Simulation summary

H_i point defect near the interface of a-HfO2 on a-In2O3, 2.1 Å into the amorphous HfO2 from interface 1, bonded to 1 O at charge +1, bonded to 2 Hf + 1 In at charge -1
functional: hybrid DFT (HSE06)
remark: one site in one model; one charge is only metastable; not converged with the cell's size; its depth differs with its charge; this method missed its lab check
(+1/-1) charge transition level above the VBM of amorphous In2O3: 3.67 eV
E_CBM(a-In2O3) − ε(+1/-1): -1.63 eV
(+1/-1) charge transition level above the VBM of amorphous HfO2: 3.95 eV
E_CBM(a-HfO2) − ε(+1/-1): 1.60 eV